First-principles data

| compound | case | method | remark | result |
|---|---|---|---|---|
| a-InGaZnO4 (low density, 5.24 g/cc) | Ga atom (bonded to 4 O; 3.33 Å from the defect) at interstitial H (charge +1; as a hydroxyl; nearest metals Ga at 2.4 Å, Zn at 2.4 Å, In at 3.1 Å, Ga at 3.3 Å and Ga at 3.3 Å) | LAK on r²SCAN geometries | such values missed their lab check; a learned potential made the glass | quadrupole coupling C_Q of ⁷¹Ga 24.3 MHz |
| am-Ga2O3 | Ga atom (bonded to 4 O at 1.80 to 1.88 Å), defect-free, quenched sample 3 | r2SCAN | such values missed their lab check; a learned potential made the glass | quadrupole coupling C_Q of ⁷¹Ga -18.9 MHz; field-gradient asymmetry η 0.64 |